Simulation summary

DFT-r2SCAN run on tetragonal Lu2TaO8As [I-4, tetragonal], gap: HSE06, wavelength: 589, thickness: 500 finished: calculated Kane energy at the minimum direct band gap = 1.66 eV
a test of r2SCAN's magnetic order (no splitting calculated) run on stannite-type SnMnCu2S4 finished: mean altermagnetic spin-splitting energy calculated with the HSE06 hybrid functional = 0.000 eV
DFT-HSE06 run on monoclinic ZnLi2GeO4 [Pc, monoclinic] finished: total magnetic moment per atom = 0.00 Bohr magnetons per atom
DFT-HSE06 run on tetragonal GaHgBS4 [I-4, tetragonal] finished: calculated bandgap energy = 2.49 eV
DFT-r2SCAN run on orthorhombic Ru2ZnSe4S [Pca21, orthorhombic] finished: cell volume per atom = 18.0 Å3/atom
r2SCAN+U run on monoclinic SnCoF8 [C2, monoclinic] (remark: the magnetic order is undecided) finished: total magnetic moment per atom = 0.10 Bohr magnetons per atom
DFT-r2SCAN run on tetragonal SrTe2 [I4/mcm, tetragonal] finished: cell volume per atom = 35.2 Å3/atom
DFT-r2SCAN run on YCuS2 [P21/c] finished: ρ = 4.84 g cm⁻³, ΔE vs. competing phases = -9 meV per atom, cohesion energy = 5.09 eV atom⁻¹
DFT-PBE run on Ti2Fe3Zn2 [P6/mmm] finished: total magnetic moment per atom = 0.36 Bohr magnetons per atom
DFT-r2SCAN run on rhombohedral NbScO3 [R32, rhombohedral] finished: cell volume per atom = 11.8 Å3/atom
TASK run on cubic AlLiRb2F6 [Fm-3m, cubic] finished: TASK-calculated energy separation between the lowest direct gap and the fundamental gap = 0.00 eV
r2SCAN+U run on monoclinic CoBiF6 [P2/c, monoclinic] finished: formation energy = -2.33 eV atom⁻¹